First-principles data

## Sr3Ta2O3S4 in P63
GGA-PBEsol results
E_form: -2.2 eV per atom

## Li2LaYS4 in I-4m2
GGA-PBEsol results
E_form: -1.9 eV per atom

## cubic antiperovskite Sr3SiO in Pm-3m
HSE results
remark: doubtful: it includes the strain energy of another functional's geometry
E_form: -1.4 eV per atom

## C16H8O3 in P212121
rVV10 results
E_form: -0.1 eV per atom

## ZrTiPt2Si2 in R3m
r²SCAN results
E_form: -1.1 eV per atom

## VMo2NbS8 in P2/m
GGA-PBEsol results
E_form: -0.8 eV per atom

## C16H4Br4N4 in P-1
PET-OMAD-S+D3(BJ) (machine-learned potential) results
remark: doubtful: it relaxed to a cell whose proportions differ from the given one's by over 8%
E_form: 0.1 eV per atom

## PbH3BCl5NSi in P21/m
rVV10 results
E_form: -0.6 eV per atom

## MgAuAs in P63/mmc
r²SCAN results
E_form: -0.3 eV per atom

## Ca4Cu8PbGeAs6 in I-42m
vdW-DF results
remark: doubtful: it includes the strain energy of another functional's geometry
E_form: -0.4 eV per atom

## Mg8Ag6AlGa in I4/mmm
PET-OMAD-S (machine-learned potential) results
E_form: -0.2 eV per atom

## PtTaS2Se2 in C2/m
RPA@r2SCAN results
E_form: -0.6 eV per atom